Computed values

Compound & Space group & Case & Functional & Result \\
\hline
CGeSi3 & C2/m, monoclinic & - & GGA-PBEsol & density of electronic states g(E) within roughly 0.2 eV on either side of the Fermi level 0.117 states/eV per atom \\
LaAu2GeSb & P4/nmm, tetragonal & on the lattice of LaPd2GeSb & GGA-PBEsol & density of electronic states g(E) within roughly 0.2 eV on either side of the Fermi level 0.289 states/eV per atom \\
Zr2InGe & P4/mmm, tetragonal & - & LDA & density of electronic states g(E) within roughly 0.2 eV on either side of the Fermi level 0.416 states/eV per atom; mean Fermi speed 5.528 10⁵ m/s \\
WRu8 & I4/mmm, tetragonal & - & HSE & density of electronic states g(E) within roughly 0.2 eV on either side of the Fermi level 0.829 states/eV per atom \\